Calculated properties

| compound | system | theory | remark | activation energy relative to the separately adsorbed reactants [eV] |
|---|---|---|---|---|
| cyclo[C(CH2CH3)(O)CHCHCHCHCH](ads) + O(ads) → cyclo[C(CH2CH3)(O)CCHCHCHCH](ads) + OH(ads) on Mo(321) | - | RPBE//rev-vdW-DF2 | - | 1.67 |
| elementary step CH3C(CH2)(CH3)NH2* + O* → CH3C(CH)(CH3)NH2* + OH* on Ru(0001) | - | r2SCAN+rVV10//rev-vdW-DF2 | the same calculation in rev-vdW-DF2 missed its lab check | 1.45 |
| reaction Rh(MeCp)* + H* → Rh* + MeCpH* on Rh(211) | MeCpH: 1-methylcyclopentadiene | optB88-vdW//rev-vdW-DF2 | the same calculation in rev-vdW-DF2 missed its lab check; the saddle is only one stage's, and another may be higher; the barrier may be too low, as DFT didn't follow the whole path; DFT didn't follow the whole path | 1.45 |